First-principles data

Formula & System & Theory & Remark & Result \\
\hline
scission of CH3N(CH3)CH2C(CH3)O* into CH3N(CH3)CHC(CH3)O* and H* on the (100) face of the δ phase of Ni2Si terminated by Ni (axes b < a < c) & - & optB88-vdW//rev-vdW-DF2 & not checked against measurements & reaction energy with each species adsorbed separately 0.04 eV \\
reactant complex of the gas-phase abstraction Ir(EtCp)(chd) + CH3 → Ir(cyclo[C(CHCH3)CHCHCHCH])(chd) + CH4 & doublet; chd: 1,3-cyclohexadiene & PW6B95-D3(BJ)//ωB97X-D3(BJ) & not checked against measurements & enthalpy minus the summed enthalpies of the isolated reactants, all at 298 K -5.2 kJ mol⁻¹ \\
a-InGaZnO (In:Ga:Zn = 2:1:2) & In atom (neighbours O at 2.12, 2.16, 2.18, 2.19, 2.19 and 2.51 Å; nearest metal Zn at 2.99 Å; 3.95 Å from the defect) at an O vacancy holding one H (charge 0; as H on metal; the missing O was bonded to 2 In and 1 Ga; nearest metals Ga at 1.6 Å, In at 1.8 Å, In at 3.2 Å, Ga at 3.2 Å and Zn at 3.5 Å) & LAK on r²SCAN geometries & not checked against measurements; a learned potential made the glass; the isotropic part lacks core polarization; this form is never the stable one in HSE06 & A_iso(¹¹⁵In) -41.4 MHz; principal hyperfine parameter A_ii of ¹¹⁵In (smallest in magnitude) -40.2 MHz; principal value of A(¹¹⁵In) with the second-largest magnitude -41.0 MHz; ¹¹⁵In hyperfine interaction along the principal axis of strongest coupling -42.9 MHz \\
a-InGaZnO (In:Ga:Zn = 1:3:2) & In atom (neighbours O at 2.03, 2.08, 2.10, 2.19 and 2.40 Å; nearest metal Ga at 2.93 Å), melt-quench model no. 1, without defects & r²SCAN & not checked against measurements; a learned potential made the glass & initial-state indium 1s core-electron binding energy minus its mean value in the film without defects -0.11 eV \\